the gas-phase reaction ZnCl(OtBu) → ZnCl(OH) + Me2C=CH2 was studied in transition-state theory on CCSD(T)//PBE0-D3(BJ) (remark: not checked against measurements), where its common logarithm of the unimolecular rate coefficient in the high-pressure limit (s⁻¹), 200 °C equals -14.1, its common logarithm of the unimolecular rate coefficient in the high-pressure limit (s⁻¹), 300 °C equals -9.2 and its common logarithm of the unimolecular rate coefficient in the high-pressure limit (s⁻¹), 400 °C equals -5.7. the gas-phase reaction AsH2(iPr) → AsH3 + propene was studied in transition-state theory on ωB97M(2)//PBE0-D3(BJ) (remark: not checked against measurements), where its common logarithm of the unimolecular rate coefficient in the high-pressure limit (s⁻¹), 200 °C equals -16.5, its common logarithm of the unimolecular rate coefficient in the high-pressure limit (s⁻¹), 300 °C equals -11.2 and its common logarithm of the unimolecular rate coefficient in the high-pressure limit (s⁻¹), 400 °C equals -7.5. Within transition-state theory on CCSD(T)//PBE0-D3(BJ), the gas-phase reaction ZrCl3(OiPr) → ZrHCl3 + Me2CO (remark: not checked against measurements; the saddle lies below the separated products; a structure keeps a stray imaginary mode) is found to have a common logarithm of the unimolecular rate coefficient in the high-pressure limit (s⁻¹), 200 °C of -10.7, a common logarithm of the unimolecular rate coefficient in the high-pressure limit (s⁻¹), 300 °C of -5.6 and a common logarithm of the unimolecular rate coefficient in the high-pressure limit (s⁻¹), 400 °C of -2.3. the gas-phase reaction SnMe3(iBu) → SnHMe3 + Me2C=CH2 was studied in transition-state theory on r²SCAN-D4//PBE0-D3(BJ) (remark: not checked against measurements), where its common logarithm of the unimolecular rate coefficient in the high-pressure limit (s⁻¹), 200 °C equals -17.3, its common logarithm of the unimolecular rate coefficient in the high-pressure limit (s⁻¹), 300 °C equals -12.0 and its common logarithm of the unimolecular rate coefficient in the high-pressure limit (s⁻¹), 400 °C equals -8.2. Within transition-state theory on ωB97M-V//PBE0-D3(BJ), the gas-phase reaction Hf(nPr)(NMe2)3 → HfH(NMe2)3 + propene (remark: not checked against measurements) is found to have a common logarithm of the unimolecular rate coefficient in the high-pressure limit (s⁻¹), 200 °C of -2.5, a common logarithm of the unimolecular rate coefficient in the high-pressure limit (s⁻¹), 300 °C of 0.3 and a common logarithm of the unimolecular rate coefficient in the high-pressure limit (s⁻¹), 400 °C of 2.2. Within transition-state theory on PBE0-D3(BJ), the gas-phase reaction SiF3(NHEt) → SiF3(NH2) + C2H4 (remark: not checked against measurements) is found to have a common logarithm of the unimolecular rate coefficient in the high-pressure limit (s⁻¹), 200 °C of -20.5, a common logarithm of the unimolecular rate coefficient in the high-pressure limit (s⁻¹), 300 °C of -14.5 and a common logarithm of the unimolecular rate coefficient in the high-pressure limit (s⁻¹), 400 °C of -10.3. Within transition-state theory on PBE0-D3(BJ), the gas-phase reaction HfCp(OtBu)3 → HfCp(OH)(OtBu)2 + Me2C=CH2 (remark: not checked against measurements) is found to have a common logarithm of the unimolecular rate coefficient in the high-pressure limit (s⁻¹), 200 °C of -14.5, a common logarithm of the unimolecular rate coefficient in the high-pressure limit (s⁻¹), 300 °C of -9.7 and a common logarithm of the unimolecular rate coefficient in the high-pressure limit (s⁻¹), 400 °C of -6.4. the gas-phase reaction ZnCl(NEtMe) → ZnCl(NHMe) + C2H4 was studied in transition-state theory on PBE0-D3(BJ) (remark: not checked against measurements), where its common logarithm of the unimolecular rate coefficient in the high-pressure limit (s⁻¹), 200 °C equals -15.9, its common logarithm of the unimolecular rate coefficient in the high-pressure limit (s⁻¹), 300 °C equals -10.8 and its common logarithm of the unimolecular rate coefficient in the high-pressure limit (s⁻¹), 400 °C equals -7.2.